Calculated properties

r2SCAN+rVV10 gives Ir2AsO5 (space group C2/m) a ρ of 8.89 g cm⁻³, an energy above the convex hull of competing phases of 137 meV per atom, a cohesive energy of 4.98 eV per atom and a density of states at the Fermi level of 0.39 per eV per atom.